DFT results

Calculations on Ga₃AlP₂Sb₂ in R3m (-2.4% uniaxial strain along [11-20]) with PBEsol yield a mean atomic volume of 24.0 Å3/atom.

With PET-OMAD-S+D3(BJ) (machine-learned potential), we obtain for InSb₃STe₅ in Cm a mean atomic volume of 28.0 Å3/atom.